r2SCAN on r2SCAN+rVV10 geometries run on bare Ir(111), surface Ir atom (bonded to 9 Ir, and to W of the adsorbate; 0.1 Å above the adsorbate-free surface's top heavy atom) beside intact adsorbed W(NtBu)2(NMe2)2, coverage 0.63 per nm² finished: ground-state Bader charge of Ir = -0.33 e, Bader charge on Ir in the core-hole state, including the charge of the hole = -0.46 e